molybdenum tungsten platinum silicide (MoWPt4Si6) (Pm) by DFT-PBEsol → density of states within about 0.4 eV of the Fermi level 0.210 states/eV per atom
intermetallic Ba2Mg4CoPt (Amm2), 44% unlike-species pairs, Amm2 ordering by DFT-PBEsol → density of states within about 0.4 eV of the Fermi level 0.765 states/eV per atom, spin polarisation near the Fermi level -3.95 %, largest spin moment on one atom 0.285 μB, energy relative to the Amm2 order with 67% unlike pairs -0.995 meV/atom